Simulation summary

- HfZrSi2O8 (C2/m, monoclinic): DFT-r2SCAN mean distance from the Si site to its 7 nearest neighbours 2.272 Å